Simulation summary

Within GGA-PBEsol, intermetallic MnFePd3Ni3 in Pmm2 (uniaxially strained by +2.4% along [001], zero transverse strain) is found to have an average nearest-neighbor distance of 2.588 angstrom, a shortest Pd–neighbor distance in the first coordination shell of 2.574 angstrom and a maximum first-shell bond length around palladium of 2.689 angstrom.
Within DFT-LDA, the vanadium tungsten silicide VWSi2 in Pmmm is found to have a density of 9.129 g/cc, an average nearest-neighbor distance of 2.493 angstrom, a unit cell dimension a of 3.173 angstrom, a b-axis length of 3.847 angstrom, a c-axis lattice parameter of 4.336 angstrom and a mean bond length between the W site and its 12 nearest neighbours of 2.693 angstrom.
IrIn6Si2O8 in Fm-3m ((001) plane strained biaxially by -1.2%) was studied in SevenNet-0 (machine-learned potential), where its average volume per atom equals 15.5 Å^3/atom.
Cd3B2Pb3C2 in P-6m2 was studied in GGA-PBE, where its density equals 8.423 g/cc, its average nearest-neighbor distance equals 2.421 angstrom, its unit cell dimension a equals 3.958 angstrom, its c-axis lattice parameter equals 14.60 angstrom and its mean first-shell distance ⟨R⟩ for the Pb site equals 2.490 angstrom.